First-principles data

HISS predicts that the (11-20) surface of RbY2TlS4 (P-6m2) (10.0 Å film) has a calculated band gap of 3.23 eV.
In experiments on ZrI3 (P63/mcm), a = 7.285, c = 6.659 Å (hexagonal). r2SCAN+D3(BJ) predicts that zirconium triiodide (#193) has a lattice parameter a of 7.351 Å and a c lattice constant of 6.538 Å.
r2SCAN gives Sb_S (next to 2 Sn and 1 Zr) in a sheet of ZrSnS2Te2 (1 out of 12) a substitution energy of 1.69 eV.
PBEsol gives the (001) face of YNiAl3 (#62) (15.8 Å thick) a surface energy per unit area of 1.85 J m⁻².
MS2 predicts that Cs2NbSeCl5 (#107) (remark: doubtful: it includes the strain energy of another functional's geometry) has a formation energy from the elements of -1.63 eV atom⁻¹.
r2SCAN gives TiNb2Ge6 (#21) a density of states within about 0.4 eV of the Fermi energy of 0.306 states/eV per atom, a Hill shear modulus of 114.8 GPa, a Young's modulus (Voigt–Reuss–Hill average) of 272.8 GPa, a Poisson's ratio (Hill) of 0.188, a longitudinal sound velocity vl (polycrystalline) of 6.226 km/s and a S-wave velocity of the polycrystalline material of 3.858 km/s.
HSE06 gives Nb7Rh6 (#166) (remark: doubtful: it includes the strain energy of another functional's geometry) a formation energy from the elements of -0.50 eV atom⁻¹.
LDA gives neutral V_Sr in Sr2Ir4ZnSn3 (#115) (30-atom supercell, referenced to the pure elements) (remark: doubtful: it includes the strain energy of another functional's geometry) a defect formation energy of 4.75 eV.